When a substitutional Fe impurity at the Ni site (Fe(Ni)) (next to 7 Al, 1 Cu and 6 Ni) in Al₅CuNi₆ (C2/m, No. 12) (1 in 12) is calculated with DFT (PBEsol), the substitution energy E_sub is 0.71 eV.